formula  system  method  remark  result
restructured amorphous Si₃N₄ with fluorine and NH  one impact of a neutral 50 eV Ar atom, incident along the normal, on a line that passes 0.33 Å from H 1.0 Å below the top and 0.78 Å from N 1.8 Å below the top, slab at 0 K, depths below the host's highest atom, negative above it  r2SCAN molecular dynamics  the slab is thin for this impact; one trajectory, not a mean; a learned potential made the glass  depth of the projectile (at 24 fs) 1.22 Å; depth of the projectile (at 30.1 fs) 1.80 Å; depth of the projectile (at 44.2 fs) 2.92 Å; depth of the projectile (at 77.4 fs) 3.44 Å; depth of the projectile (at 198.6 fs) 4.27 Å; depth of the projectile (at 279.6 fs) 4.47 Å
p(2×2)-reconstructed Si(100) (initially bare, buckled dimers) after an uptake of 13.5 F atoms nm⁻²  one impact of a neutral 25 eV Ne atom, incident along the normal, on a line that passes 0.72 Å from F 1.0 Å above the top and 1.81 Å from Si 0.2 Å below the top, slab at 0 K, depths below the host's highest atom, negative above it  r2SCAN molecular dynamics  one trajectory, not a mean  depth of the projectile (at 27.4 fs) -1.03 Å; depth of the projectile (at 34.4 fs) -0.76 Å; depth of the projectile (at 51.6 fs) -0.51 Å; depth of the projectile (at 80.6 fs) -0.55 Å; depth of the projectile (at 121.5 fs) -2.07 Å; depth of the projectile (at 148.1 fs) -3.22 Å
Mo(110), with half a layer of O in threefold hollows (2×1)  one impact of a neutral 15 eV Ar atom, incident along the normal, aimed at a point 0.1 Å from the middle of the widest gap between the top atoms, on a line that passes 1.57 Å from Mo 0.1 Å below the top and 1.60 Å from Mo 0.1 Å below the top, slab at 0 K, depths below the host's highest atom, negative above it  r2SCAN molecular dynamics  one trajectory, not a mean  depth of the projectile (at 57.1 fs) -0.77 Å; depth of the projectile (at 78.1 fs) -1.36 Å; depth of the projectile (at 96.1 fs) -2.04 Å; depth of the projectile (at 111.1 fs) -2.64 Å; depth of the projectile (at 126.1 fs) -3.25 Å; depth of the projectile (at 141.1 fs) -3.86 Å